Relaxed structures from a DFT study of interstitial Mn in B4C (Cm)

They can include metastable forms and reference structures, such as a clean host or a free molecule. Learned potentials proposed many of the starting structures, and made any amorphous part.

A periodic cell (B96C24Mn, charge +3, net moment 2 μB), relaxed in r2SCAN with forces of up to 0.11 eV/Å left:
121
Lattice="-4.8622 0 8.8409 -8.7521 -5.594 -0.0004 8.7521 -5.594 0.0004" pbc="T T T"
B 0.809 -4.195 0.447
B 0.863 -9.737 0.514
B 0.867 -7.044 0.51
B 5.244 -6.956 0.526
B -3.468 -6.938 0.513
B 5.286 -4.251 0.513
B -3.506 -4.231 0.526
B 0.812 -1.395 0.453
B -1.987 -9.285 1.345
B -1.986 -7.499 1.343
B -6.38 -6.387 1.323
B 2.375 -4.802 1.317
B -2.007 -3.696 1.343
Mn 2.074 -2.801 1.343
B -2.006 -1.899 1.342
B -0.574 -10.262 1.437
B -4.849 -7.48 1.445
B 3.815 -7.487 1.437
B -0.573 -6.518 1.436
B 2.379 -6.53 1.357
B -6.374 -4.657 1.355
B -0.605 -4.699 1.428
B -4.939 -3.697 1.439
B 3.906 -3.705 1.448
B -0.605 -0.892 1.433
B 0.933 -9.746 2.285
B -7.873 -6.966 2.323
B -3.401 -6.951 2.297
B 0.935 -7.033 2.281
B 5.322 -6.968 2.28
B -3.43 -4.218 2.28
B 0.876 -4.215 2.32
B 5.352 -4.237 2.296
B -2.524 -8.39 2.807
B -6.943 -5.555 2.815
B 1.809 -5.629 2.812
B -2.553 -2.796 2.794
B -8.762 -5.557 2.919
B -0.011 -5.629 2.915
B -4.351 -2.796 2.914
B -4.296 -8.39 2.957
C 1.07 -8.389 3.107
C -3.301 -5.587 3.107
C 5.451 -5.6 3.109
C 1.122 -2.793 3.107
B -0.264 -2.799 3.526
B -0.263 -8.39 3.614
B -4.639 -5.568 3.604
B 4.111 -5.62 3.603
C -1.606 -8.39 4.099
C -5.989 -5.59 4.082
C 2.761 -5.594 4.081
C -1.583 -2.795 4.079
B -6.784 -8.39 4.45
C -5.059 -8.39 4.409
C -9.461 -5.587 4.404
B -2.431 -5.592 4.425
C -0.708 -5.596 4.403
B -6.807 -2.797 4.421
C -5.08 -2.795 4.394
B -2.433 -0.004 4.427
B 2.807 -6.954 4.945
B -5.942 -4.231 4.945
B -1.552 -4.159 4.94
B 2.824 -4.241 4.949
B -1.551 -1.435 4.941
B -1.567 -9.751 4.956
B -1.563 -7.031 4.954
B -5.932 -6.944 4.951
B -4.421 -9.296 5.768
B -4.421 -7.487 5.766
B -8.797 -6.49 5.764
B -0.053 -6.497 5.772
B -8.805 -4.693 5.77
B -0.045 -4.698 5.763
B -4.434 -3.7 5.753
B -4.435 -1.895 5.751
B -3.005 -10.281 5.857
B -7.38 -7.479 5.856
B 1.367 -7.481 5.855
B -3.004 -6.5 5.857
B -3.006 -4.675 5.851
B -7.384 -3.704 5.856
B 1.373 -3.708 5.856
B -3.005 -0.917 5.856
B -1.486 -9.76 6.697
B -5.861 -6.969 6.691
B -1.485 -7.02 6.695
B 2.882 -6.96 6.689
B -5.87 -4.225 6.688
B -1.486 -4.175 6.691
B 2.894 -4.22 6.69
B -1.485 -1.417 6.692
B -4.982 -8.392 7.206
B -9.369 -5.589 7.218
B -0.617 -5.596 7.217
B -5.012 -2.796 7.18
B -6.769 -8.391 7.32
B -11.164 -5.583 7.321
B -2.411 -5.605 7.318
B -6.794 -2.797 7.328
C -1.351 -8.39 7.519
C -5.743 -5.596 7.509
C 3.011 -5.591 7.511
C -1.296 -2.797 7.513
B -2.689 -2.791 7.781
B -2.698 -8.391 7.968
B -7.092 -5.575 7.969
B 1.661 -5.612 7.968
C -4.034 -8.392 8.497
C -8.42 -5.587 8.505
C 0.333 -5.599 8.504
C -4.004 -2.793 8.451
B -4.914 -11.151 8.839
B -9.174 -8.392 8.807
C -7.472 -8.39 8.814
B -0.489 -8.391 8.838
C -11.899 -5.554 8.798
B -4.91 -5.63 8.833
C -3.149 -5.631 8.792
C -7.511 -2.796 8.816

A periodic cell (B96C24Mn, charge +3, net moment 4 μB), relaxed in r2SCAN with forces of up to 0.11 eV/Å left:
121
Lattice="-4.8622 0 8.8409 -8.7521 -5.594 -0.0004 8.7521 -5.594 0.0004" pbc="T T T"
B -4.376 -2.798 0
B 0.864 -9.723 0.519
B 0.866 -7.052 0.516
B 5.245 -6.954 0.528
B -3.456 -6.944 0.509
B -3.505 -4.234 0.528
B 0.797 -4.229 0.467
B 5.296 -4.245 0.51
B 0.802 -1.367 0.463
B -1.98 -9.285 1.345
B -1.978 -7.503 1.343
B -6.323 -6.362 1.329
B 2.398 -4.814 1.33
B -2.006 -3.698 1.345
Mn 2.094 -2.79 1.324
B -2.004 -1.898 1.343
B -0.577 -10.255 1.437
B 3.816 -7.49 1.441
B -4.846 -7.414 1.435
B -0.578 -6.524 1.437
B 2.374 -6.55 1.361
B -0.612 -4.715 1.427
B -6.383 -4.632 1.359
B 3.907 -3.762 1.438
B -4.936 -3.694 1.443
B -0.608 -0.877 1.432
B 0.931 -9.736 2.284
B -3.39 -6.956 2.291
B 0.931 -7.04 2.281
B 5.324 -6.965 2.283
B -7.882 -6.941 2.317
B -3.428 -4.221 2.282
B 0.865 -4.247 2.31
B 5.361 -4.232 2.289
B -2.525 -8.391 2.801
B 1.801 -5.633 2.819
B -6.946 -5.548 2.819
B -2.551 -2.796 2.796
B -4.308 -8.39 2.937
B -0.009 -5.639 2.926
B -8.756 -5.545 2.927
B -4.348 -2.796 2.917
C 1.063 -8.388 3.115
C -3.297 -5.591 3.108
C 5.454 -5.596 3.109
C 1.112 -2.792 3.08
B -0.276 -2.802 3.507
B -0.27 -8.388 3.625
B -4.637 -5.574 3.597
B 4.112 -5.616 3.596
C -1.613 -8.39 4.102
C -5.987 -5.587 4.08
C 2.763 -5.6 4.08
C -1.584 -2.796 4.082
B -6.791 -8.391 4.433
C -5.062 -8.39 4.397
C -9.461 -5.582 4.407
B -2.433 -5.594 4.427
C -0.711 -5.604 4.407
B -6.806 -2.797 4.426
C -5.077 -2.796 4.398
B -2.433 -0.002 4.428
B 2.812 -6.956 4.949
B -5.936 -6.947 4.941
B -5.938 -4.231 4.948
B -1.552 -4.162 4.942
B 2.82 -4.242 4.939
B -1.55 -1.433 4.941
B -1.569 -9.749 4.959
B -1.568 -7.034 4.959
B -4.424 -9.296 5.761
B -7.386 -7.48 5.846
B -4.425 -7.489 5.76
B -8.798 -6.488 5.763
B -0.054 -6.5 5.776
B -8.805 -4.692 5.774
B -0.048 -4.702 5.763
B -4.432 -3.7 5.76
B 1.367 -3.711 5.846
B -4.432 -1.896 5.759
B -3.007 -10.28 5.858
B 1.369 -7.482 5.86
B -3.008 -6.5 5.86
B -3.006 -4.676 5.854
B -7.382 -3.705 5.86
B -3.004 -0.916 5.858
B -1.487 -9.759 6.701
B -5.866 -6.973 6.682
B -1.488 -7.02 6.701
B 2.884 -6.961 6.695
B -5.867 -4.228 6.693
B -1.485 -4.175 6.692
B 2.891 -4.218 6.681
B -1.483 -1.417 6.692
B -4.989 -8.391 7.2
B -9.368 -5.59 7.22
B -0.618 -5.596 7.221
B -5.01 -2.799 7.193
B -6.776 -8.392 7.313
B -11.162 -5.582 7.324
B -2.412 -5.604 7.322
B -6.794 -2.799 7.333
C -1.351 -8.39 7.525
C -5.742 -5.605 7.504
C 3.013 -5.586 7.509
C -1.301 -2.796 7.513
B -2.696 -2.79 7.77
B -2.702 -8.389 7.966
B -7.089 -5.579 7.967
B 1.663 -5.609 7.969
C -4.04 -8.39 8.489
C -8.415 -5.586 8.504
C 0.336 -5.599 8.503
C -4.002 -2.791 8.475
B -4.901 -11.132 8.829
B -9.188 -8.391 8.817
C -7.475 -8.391 8.811
B -4.902 -5.646 8.823
C -3.157 -5.63 8.796
C -11.9 -5.55 8.801
C -7.51 -2.797 8.82

A periodic cell (B96C24Mn, charge +1, net moment 2 μB), relaxed in r2SCAN with forces of up to 0.13 eV/Å left:
121
Lattice="-4.8622 0 8.8409 -8.7521 -5.594 -0.0004 8.7521 -5.594 0.0004" pbc="T T T"
B 0.865 -9.745 0.507
B 0.869 -7.036 0.505
B 5.24 -6.957 0.522
B -3.46 -6.941 0.51
B -3.509 -4.23 0.521
B 0.784 -4.168 0.486
B 5.293 -4.248 0.51
B 0.788 -1.42 0.489
B -1.974 -9.286 1.342
B -1.973 -7.498 1.34
B 2.375 -6.52 1.346
B -6.394 -6.403 1.31
B 2.364 -4.785 1.306
B -6.379 -4.667 1.344
B -2.01 -3.699 1.345
B -2.011 -1.896 1.343
B -0.572 -10.26 1.428
B -4.818 -7.49 1.444
B 3.803 -7.486 1.428
B -0.57 -6.519 1.428
B -0.612 -4.712 1.434
B -4.949 -3.699 1.43
B 3.936 -3.697 1.446
Mn 2.136 -2.798 1.375
B -0.613 -0.879 1.436
B 0.933 -9.75 2.274
B -3.386 -6.952 2.288
B 0.936 -7.03 2.272
B 5.311 -6.97 2.273
B -3.439 -4.217 2.272
B 0.875 -4.21 2.304
B 5.366 -4.235 2.287
B 0.876 -1.379 2.305
B -2.512 -8.39 2.803
B -6.944 -5.559 2.797
B 1.81 -5.625 2.796
B -2.567 -2.796 2.79
B -4.277 -8.391 2.938
B -8.756 -5.567 2.911
B -0.004 -5.62 2.909
B -4.361 -2.797 2.904
C 1.079 -8.389 3.095
C -3.296 -5.587 3.103
C 5.455 -5.601 3.105
C 1.058 -2.796 3.135
B -0.254 -8.39 3.595
B -4.638 -5.574 3.589
B 4.114 -5.613 3.592
B -0.295 -2.797 3.585
C -1.59 -8.39 4.096
C -5.986 -5.59 4.072
C 2.765 -5.594 4.072
C -1.627 -2.795 4.086
B -6.798 -8.39 4.44
C -5.058 -8.389 4.395
B 1.945 -8.391 4.415
C -9.456 -5.588 4.4
B -2.429 -5.588 4.425
C -0.703 -5.596 4.399
C -5.08 -2.795 4.39
B -2.429 -0.007 4.426
B -1.56 -9.753 4.948
B -1.555 -7.028 4.947
B 2.811 -6.955 4.941
B -5.93 -6.948 4.94
B -5.937 -4.229 4.94
B 2.824 -4.237 4.939
B -1.562 -4.154 4.953
B -1.56 -1.439 4.953
B -3.002 -10.281 5.847
B -4.419 -9.294 5.758
B -4.418 -7.489 5.756
B 1.364 -7.482 5.844
B -8.805 -6.497 5.767
B -3 -6.5 5.847
B -0.052 -6.492 5.764
B -8.805 -4.697 5.762
B -0.052 -4.693 5.765
B -7.387 -3.704 5.845
B -4.428 -3.698 5.76
B -4.429 -1.897 5.756
B -7.375 -7.48 5.854
B -3.004 -4.68 5.854
B 1.377 -3.705 5.856
B -3.005 -0.912 5.856
B -1.488 -9.766 6.692
B -5.856 -6.967 6.684
B -1.486 -7.015 6.691
B 2.88 -6.966 6.682
B -5.871 -4.218 6.682
B -1.488 -4.16 6.698
B 2.897 -4.219 6.683
B -1.487 -1.433 6.698
B -4.977 -8.39 7.199
B -9.37 -5.596 7.209
B -0.616 -5.59 7.209
B -5.007 -2.794 7.185
B -6.758 -8.391 7.317
B -11.168 -5.594 7.312
B -2.414 -5.595 7.312
B -6.795 -2.796 7.314
C -1.353 -8.39 7.511
C -5.74 -5.596 7.505
C 3.013 -5.59 7.505
C -1.341 -2.797 7.513
B -2.698 -8.391 7.97
B -7.086 -5.574 7.968
B 1.667 -5.612 7.968
B -2.635 -2.796 8.19
C -4.033 -8.391 8.491
C -8.414 -5.584 8.497
C 0.339 -5.602 8.497
C -4.086 -2.795 8.466
B -9.164 -8.392 8.792
C -7.457 -8.389 8.809
B -0.493 -8.392 8.834
C -11.906 -5.558 8.793
B -4.901 -5.614 8.836
C -3.152 -5.629 8.791
B 3.847 -5.574 8.838
C -7.514 -2.796 8.812

A periodic cell (B96C24Mn, charge +1, net moment 4 μB), relaxed in r2SCAN with forces of up to 0.16 eV/Å left:
121
Lattice="-4.8622 0 8.8409 -8.7521 -5.594 -0.0004 8.7521 -5.594 0.0004" pbc="T T T"
B 0.864 -9.732 0.513
B 0.868 -7.049 0.512
B 5.243 -6.954 0.523
B -3.453 -6.944 0.501
B -3.506 -4.232 0.522
B 0.794 -4.199 0.503
B 5.301 -4.242 0.501
B 0.798 -1.396 0.504
B -1.971 -9.283 1.34
B -1.971 -7.499 1.338
B 2.373 -6.547 1.348
B -6.341 -6.362 1.316
B 2.411 -4.824 1.306
B -6.38 -4.64 1.347
B -2.007 -3.7 1.345
B -2.007 -1.895 1.344
B -0.574 -10.257 1.429
B 3.808 -7.491 1.431
B -4.83 -7.413 1.422
B -0.573 -6.523 1.429
B -0.612 -4.723 1.433
B 3.923 -3.769 1.423
B -4.944 -3.693 1.433
Mn 2.156 -2.797 1.409
B -0.611 -0.869 1.436
B 0.932 -9.74 2.273
B -3.385 -6.956 2.28
B 0.934 -7.039 2.271
B 5.315 -6.966 2.274
B -7.884 -6.946 2.301
B -3.436 -4.219 2.273
B 0.865 -4.237 2.298
B 5.367 -4.23 2.279
B -2.52 -8.39 2.794
B -6.947 -5.553 2.802
B 1.806 -5.63 2.798
B -2.566 -2.796 2.791
B -4.301 -8.39 2.915
B -8.75 -5.554 2.919
B 0.002 -5.633 2.917
B -4.356 -2.796 2.907
C 1.069 -8.388 3.103
C -3.295 -5.591 3.103
C 5.457 -5.595 3.104
C 1.042 -2.796 3.126
B -0.264 -8.39 3.606
B -4.639 -5.578 3.582
B 4.113 -5.609 3.584
B -0.311 -2.799 3.579
C -1.603 -8.391 4.096
C -5.985 -5.585 4.073
C 2.765 -5.598 4.072
C -1.635 -2.795 4.091
B -6.81 -8.39 4.436
C -5.068 -8.388 4.385
B 1.943 -8.39 4.42
C -9.46 -5.581 4.401
B -2.432 -5.592 4.427
C -0.707 -5.604 4.399
C -5.079 -2.795 4.393
B -2.433 -0.003 4.427
B -1.561 -7.031 4.95
B 2.814 -6.957 4.944
B -5.936 -6.948 4.934
B -5.934 -4.227 4.944
B 2.818 -4.237 4.933
B -1.565 -9.75 4.952
B -1.564 -4.158 4.953
B -1.563 -1.435 4.953
B -3.005 -10.279 5.85
B -4.423 -9.293 5.753
B -7.381 -7.479 5.85
B -4.423 -7.49 5.751
B 1.366 -7.482 5.849
B -8.808 -6.493 5.764
B -3.004 -6.501 5.85
B -0.054 -6.496 5.765
B -8.807 -4.693 5.763
B -0.054 -4.697 5.763
B -4.426 -3.696 5.766
B -4.427 -1.898 5.763
B -3.006 -4.682 5.856
B -7.386 -3.703 5.851
B 1.372 -3.706 5.852
B -3.006 -0.909 5.859
B -1.49 -9.764 6.695
B -5.86 -6.968 6.678
B -1.488 -7.017 6.694
B 2.883 -6.966 6.688
B -5.867 -4.218 6.688
B -1.487 -4.163 6.696
B 2.893 -4.218 6.677
B -1.487 -1.432 6.696
B -4.983 -8.39 7.192
B -9.368 -5.595 7.209
B -0.615 -5.592 7.209
B -5.003 -2.794 7.201
B -6.765 -8.391 7.313
B -11.165 -5.593 7.316
B -2.412 -5.596 7.314
B -6.793 -2.796 7.319
C -1.354 -8.39 7.518
C -5.735 -5.6 7.503
C 3.019 -5.585 7.504
C -1.341 -2.797 7.505
B -2.701 -8.391 7.971
B -7.081 -5.575 7.962
B 1.672 -5.611 7.963
B -2.631 -2.811 8.187
C -4.041 -8.391 8.484
C -8.408 -5.582 8.492
C 0.345 -5.603 8.492
C -4.072 -2.796 8.485
B -4.887 -11.157 8.827
B -9.182 -8.391 8.797
C -7.461 -8.388 8.807
B -0.488 -8.391 8.836
C -11.906 -5.558 8.797
B -4.887 -5.626 8.826
C -3.154 -5.63 8.795
C -7.51 -2.795 8.815

A periodic cell (B96C24Mn, charge -1, net moment 2 μB), relaxed in r2SCAN with forces of up to 0.16 eV/Å left:
121
Lattice="-4.8622 0 8.8409 -8.7521 -5.594 -0.0004 8.7521 -5.594 0.0004" pbc="T T T"
B -4.378 -2.797 0.001
B 4.296 -2.802 0.032
B 0.849 -9.732 0.513
B 0.844 -7.053 0.516
B -3.484 -6.954 0.499
B 5.248 -6.955 0.522
B -3.503 -4.234 0.522
B 0.841 -4.161 0.509
B 5.274 -4.233 0.511
B 0.845 -1.425 0.505
B -1.986 -9.277 1.339
B -2.002 -7.491 1.342
B -6.351 -6.332 1.328
B -1.996 -3.698 1.337
B -1.995 -1.897 1.333
B -0.584 -10.256 1.428
B 3.805 -7.496 1.444
B -4.891 -7.22 1.434
B 2.338 -6.582 1.366
B -0.597 -6.518 1.428
B 2.407 -4.878 1.352
B -0.589 -4.702 1.428
B -6.397 -4.622 1.355
B -4.942 -3.692 1.443
Mn 2.324 -2.814 1.432
B -0.584 -0.888 1.433
B 3.87 -4.031 1.529
B 0.906 -9.736 2.276
B 0.891 -7.051 2.276
B -7.829 -6.965 2.286
B 5.331 -6.962 2.273
B -3.408 -6.945 2.278
B 5.387 -4.259 2.289
B -3.425 -4.219 2.273
B 0.913 -4.218 2.289
B -2.568 -8.389 2.79
B 1.752 -5.655 2.82
B -6.974 -5.537 2.805
B -2.552 -2.795 2.79
B -4.392 -8.385 2.868
B -8.754 -5.567 2.912
B -0.012 -5.623 2.912
B -4.339 -2.794 2.909
C 1.053 -8.394 3.123
C -3.275 -5.582 3.113
C 5.512 -5.612 3.113
C 1.082 -2.793 3.119
B 4.087 -5.455 3.287
B -4.647 -5.619 3.503
B -0.292 -8.393 3.583
B -0.269 -2.803 3.558
C 2.799 -5.59 4.019
C -1.629 -8.39 4.088
C -5.98 -5.583 4.059
C -1.601 -2.797 4.085
B -6.807 -8.389 4.442
C -5.077 -8.384 4.388
B 1.956 -8.383 4.416
C -9.46 -5.583 4.402
B -2.434 -5.587 4.439
C -0.714 -5.604 4.4
C -5.065 -2.79 4.388
B -2.435 -0.016 4.439
B -1.568 -9.751 4.948
B -1.564 -7.034 4.949
B -5.938 -6.944 4.935
B 2.852 -6.934 4.912
B -5.919 -4.226 4.935
B 2.824 -4.246 4.914
B -1.56 -4.156 4.959
B -1.552 -1.439 4.96
B -4.428 -9.296 5.752
B -4.429 -7.492 5.755
B 1.388 -7.47 5.833
B -8.806 -6.489 5.769
B -0.05 -6.5 5.76
B -8.803 -4.687 5.758
B -0.056 -4.703 5.764
B -7.372 -3.697 5.843
B -4.417 -3.694 5.768
B 1.371 -3.713 5.847
B -4.413 -1.897 5.759
B -3.005 -10.283 5.85
B -7.383 -7.477 5.852
B -3.005 -6.501 5.855
B -3.001 -4.681 5.864
B -2.998 -0.912 5.864
B -1.489 -9.764 6.693
B -5.867 -6.968 6.684
B -1.488 -7.019 6.693
B 2.899 -6.962 6.673
B -5.858 -4.214 6.684
B -1.485 -4.16 6.707
B 2.888 -4.224 6.672
B -1.482 -1.438 6.708
B -5 -8.394 7.192
B -9.364 -5.59 7.206
B -0.612 -5.597 7.208
B -4.981 -2.791 7.2
B -6.793 -8.397 7.319
B -11.164 -5.588 7.319
B -2.412 -5.603 7.325
B -6.778 -2.79 7.308
C -1.365 -8.391 7.526
C -5.729 -5.596 7.509
C 3.022 -5.588 7.507
C -1.349 -2.801 7.502
B -2.715 -8.389 7.98
B -7.071 -5.578 7.979
B 1.679 -5.608 7.977
B -2.574 -2.798 8.332
C -4.059 -8.391 8.479
C -8.404 -5.578 8.487
C 0.349 -5.606 8.491
C -4.061 -2.793 8.481
B -4.881 -11.169 8.837
C -7.509 -8.4 8.82
B -4.876 -5.61 8.838
C -3.157 -5.648 8.803
C -11.914 -5.542 8.797
C -7.51 -2.795 8.806

A periodic cell (B96C24Mn, charge -3), relaxed in r2SCAN with forces of up to 0.15 eV/Å left:
121
Lattice="-4.8622 0 8.8409 -8.7521 -5.594 -0.0004 8.7521 -5.594 0.0004" pbc="T T T"
C -2.614 -8.393 0.018
B 0.012 -5.574 0.006
B -4.379 -2.797 0.006
B 0.014 -0.018 0.006
B 4.024 -2.797 0.199
B 0.845 -9.744 0.527
B -3.487 -6.998 0.524
B 0.851 -7.034 0.527
B 5.249 -6.948 0.525
B -3.501 -4.238 0.523
B 5.267 -4.191 0.529
B 0.844 -4.07 0.524
B 0.845 -1.523 0.527
B -1.964 -9.275 1.339
B -1.965 -7.502 1.337
B -2.002 -3.695 1.327
B -2.002 -1.899 1.324
B -0.588 -10.283 1.425
B 3.805 -7.487 1.448
B 2.336 -6.557 1.372
B -0.587 -6.495 1.428
B -6.352 -6.351 1.387
B 2.397 -4.833 1.384
B -0.59 -4.683 1.431
B -6.418 -4.63 1.371
B -4.946 -3.698 1.448
B -0.592 -0.906 1.432
Mn 2.387 -2.796 1.541
B -4.86 -7.093 1.619
B 3.893 -4.096 1.626
B -3.31 -9.866 2.315
B 0.896 -9.745 2.28
B 0.899 -7.034 2.278
B 5.336 -6.957 2.278
B -3.313 -6.914 2.311
B -3.415 -4.228 2.275
B 0.913 -4.185 2.3
B 0.912 -1.407 2.301
B -2.538 -8.389 2.806
B 1.746 -5.64 2.837
B -7.008 -5.546 2.837
B -2.551 -2.797 2.785
B -4.439 -8.389 2.889
B -8.762 -5.588 2.92
B -0.009 -5.601 2.92
B -4.336 -2.796 2.897
C 1.051 -8.39 3.106
B -4.668 -5.861 3.108
C -3.219 -5.562 3.12
C 5.536 -5.623 3.121
B 4.085 -5.324 3.107
C 1.105 -2.796 3.161
B -0.288 -8.395 3.579
B -0.25 -2.797 3.566
C -5.915 -5.62 3.992
C 2.837 -5.567 3.993
C -1.609 -8.392 4.12
C -1.593 -2.796 4.083
C -5.06 -8.387 4.429
C -9.463 -5.595 4.418
C -0.713 -5.59 4.416
B -6.78 -2.796 4.392
C -5.054 -2.793 4.366
B -6.786 -8.392 4.476
B -2.449 -5.567 4.454
B -2.447 -0.028 4.453
B -5.916 -6.933 4.928
B 2.872 -6.918 4.876
B -5.876 -4.267 4.874
B 2.839 -4.254 4.929
B -1.563 -9.76 4.965
B -1.559 -7.02 4.963
B -1.552 -4.148 4.976
B -1.552 -1.446 4.976
B -4.413 -3.697 5.745
B -4.414 -1.9 5.741
B -4.417 -9.295 5.778
B -4.417 -7.488 5.774
B 1.396 -7.468 5.804
B -8.803 -6.503 5.787
B -0.041 -6.486 5.764
B -8.795 -4.701 5.761
B -0.049 -4.684 5.786
B -7.356 -3.717 5.805
B -2.999 -10.29 5.866
B -7.366 -7.476 5.871
B -2.997 -6.492 5.87
B -2.996 -4.673 5.875
B 1.388 -3.709 5.877
B -2.999 -0.916 5.877
B 2.896 -6.964 6.646
B -5.857 -4.225 6.645
B -1.479 -9.774 6.704
B -5.857 -6.959 6.694
B -1.475 -7.007 6.702
B 2.899 -4.227 6.695
B -1.489 -4.141 6.738
B -1.489 -1.45 6.736
B -4.99 -8.388 7.21
B -9.355 -5.602 7.22
B -0.599 -5.583 7.22
B -5.004 -2.796 7.15
B -11.156 -5.593 7.336
B -2.4 -5.593 7.339
B -6.784 -2.798 7.269
B -6.783 -8.391 7.353
C -1.368 -8.39 7.527
C -5.724 -5.58 7.519
C 3.029 -5.609 7.517
C -1.407 -2.793 7.554
B -2.716 -8.39 7.993
B -7.062 -5.594 8.019
B 1.694 -5.601 8.021
C -4.135 -2.794 8.421
B -2.627 -2.793 8.445
C -4.054 -8.389 8.503
C -8.402 -5.597 8.506
C 0.355 -5.588 8.507
C -3.137 -5.635 8.818
C -11.887 -5.543 8.82
C -7.509 -2.794 8.79

A periodic cell (B96C24Mn, charge -3, net moment 2 μB), relaxed in r2SCAN with forces of up to 0.18 eV/Å left:
121
Lattice="-4.8622 0 8.8409 -8.7521 -5.594 -0.0004 8.7521 -5.594 0.0004" pbc="T T T"
C -2.679 -8.389 0.002
B 4.365 -8.391 0.007
B 4.137 -2.799 0.125
B 0.833 -9.736 0.515
B -3.484 -6.976 0.529
B 0.84 -7.043 0.517
B 5.237 -6.951 0.523
B -3.51 -4.235 0.521
B 5.273 -4.213 0.534
B 0.814 -4.149 0.51
B 0.814 -1.435 0.505
B -1.98 -9.277 1.337
B -1.982 -7.5 1.336
B -6.405 -6.339 1.343
B -2.009 -3.695 1.323
B -2.01 -1.898 1.321
B -0.604 -10.265 1.421
B 3.798 -7.491 1.448
B 2.324 -6.571 1.363
B -0.602 -6.512 1.425
B 2.359 -4.847 1.354
B -0.604 -4.695 1.425
B -6.431 -4.617 1.358
B -4.954 -3.697 1.448
B -0.605 -0.894 1.427
Mn 2.42 -2.802 1.468
B -4.882 -7.047 1.632
B 3.878 -4.128 1.637
B -3.317 -9.87 2.31
B 0.884 -9.739 2.276
B 0.887 -7.041 2.277
B 5.33 -6.953 2.278
B -3.324 -6.908 2.308
B -3.42 -4.235 2.277
B 0.909 -4.207 2.279
B 0.913 -1.382 2.273
B -2.538 -8.39 2.793
B 1.742 -5.649 2.828
B -7.01 -5.538 2.822
B -2.554 -2.796 2.782
B -4.385 -8.389 2.902
B -8.773 -5.569 2.911
B -0.019 -5.618 2.915
B -4.336 -2.797 2.902
C 1.055 -8.39 3.115
B -4.676 -5.857 3.083
C -3.214 -5.565 3.119
C 5.533 -5.62 3.119
B 4.071 -5.332 3.087
C 1.1 -2.791 3.114
B -0.282 -8.394 3.593
B -0.249 -2.805 3.551
C -5.917 -5.614 3.985
C 2.833 -5.575 3.989
C -1.614 -8.391 4.107
C -1.588 -2.797 4.076
B -6.797 -8.388 4.446
C -5.062 -8.389 4.416
C -9.466 -5.584 4.409
B -2.449 -5.572 4.448
C -0.711 -5.601 4.411
B -6.772 -2.798 4.399
C -5.048 -2.794 4.376
B -2.45 -0.025 4.446
B -5.925 -6.932 4.912
B 2.876 -6.919 4.884
B -5.871 -4.269 4.88
B 2.827 -4.253 4.915
B -1.568 -9.756 4.959
B -1.562 -7.024 4.957
B -1.55 -4.155 4.963
B -1.548 -1.439 4.962
B -4.435 -9.297 5.768
B -7.379 -7.474 5.847
B -4.431 -7.49 5.766
B 1.406 -7.476 5.814
B -8.803 -6.487 5.771
B -0.04 -6.499 5.767
B -8.797 -4.689 5.762
B -0.049 -4.702 5.768
B -7.347 -3.712 5.814
B -4.406 -3.698 5.754
B 1.373 -3.71 5.845
B -4.407 -1.899 5.751
B -3.009 -10.287 5.858
B -3.005 -6.495 5.862
B -2.994 -4.676 5.866
B -2.995 -0.917 5.868
B -1.49 -9.769 6.701
B -5.876 -6.963 6.679
B -1.484 -7.012 6.7
B 2.906 -6.966 6.659
B -5.845 -4.222 6.657
B -1.478 -4.152 6.713
B 2.873 -4.223 6.682
B -1.477 -1.44 6.712
B -5.016 -8.39 7.201
B -9.361 -5.594 7.214
B -0.606 -5.591 7.215
B -4.963 -2.796 7.187
B -6.819 -8.393 7.329
B -11.166 -5.596 7.326
B -2.411 -5.592 7.328
B -6.768 -2.798 7.286
C -1.376 -8.39 7.53
C -5.744 -5.59 7.504
C 3 -5.598 7.503
C -1.342 -2.795 7.499
B -2.725 -8.391 7.998
B -7.075 -5.6 8.021
B 1.676 -5.585 8.032
B -2.533 -2.795 8.383
C -4.073 -8.389 8.485
C -8.415 -5.59 8.503
C 0.335 -5.596 8.508
C -4.047 -2.794 8.478
C -11.92 -5.552 8.805
B -4.892 -5.601 8.837
C -3.162 -5.631 8.809
B 3.852 -5.585 8.835
C -7.508 -2.795 8.794
